Simulation summary

With DFT (LDA), we obtain for CdGeBr6 (R3) (remark: doubtful: it includes the strain energy of another functional's geometry) an energy of formation of -0.89 eV/atom.

Calculations on Cs2KNiF6 (Fm-3m) with PBE+U yield an energy of formation of -2.67 eV/atom.

With optB86b-vdW, we obtain for LaIr3Ge2 (P6/mmm) an energy of formation of -0.66 eV/atom.

Calculations on TaNbSb2 (Cm) with PET-OMat-S (machine-learned potential) yield a lowest optical phonon at the zone centre (negative if imaginary) of 71.23 cm⁻¹.